First-principles data

Ir_Si defect 4.6 Å beneath the Si/Ti-terminated (131) surface of C54 TiSi2, axes a < b < c by rev-vdW-DF2 (remark: this method missed its lab check on pure metals) → substitutional energy of Ir at the Si site (μ_Ir and μ_Si from the pure solids) 1.00 eV
diamond cubic Si, Cr at an interstitial site complexed with a Sn substitutional, charge +1, spin 5/2, about C2v symmetry, nucleus: Cr with 9 Si at 2.48 to 2.78 Å and 1 Sn at 2.84 Å, part of the defect and with the most spin by r2SCAN on HSE06 geometries (remark: transition-metal guests' couplings missed their lab check; the orbital term is left out, and may be large; in a test radical the isotropic part was over 25% off the all-electron value) → isotropic ⁵³Cr hyperfine coupling constant 7.41 MHz, anisotropic hyperfine constant b of ⁵³Cr (A∥ = a + 2b) 0.00 MHz